Calculated properties

* Ti2WCo in P4/mmm: r²SCAN theoretical E<sub>gap</sub> 0.0 eV
* orthorhombic ordered InBr<sub>0.5</sub>Cl<sub>0.5</sub> in No. 38: an optimally tuned hybrid with spin-orbit coupling theoretical E<sub>gap</sub> 1.6 eV
* PrRh4Ga in P6/mmm: PBEsol (remark: 4f levels left out) theoretical E<sub>gap</sub> 0.0 eV
* monoclinic Zn<sub>4</sub>BeSi<sub>2</sub>O<sub>8</sub>(O<sub>2</sub>) in No. 4: TASK theoretical E<sub>gap</sub> 3.9 eV